{"compound": "BN", "space_group": "F-43m, cubic", "system": "-3% uniaxial strain along [111]", "method": "GFN1-xTB (tight binding)", "lowest optical phonon frequency at Γ (imaginary shown as negative) [cm-1]": 1011}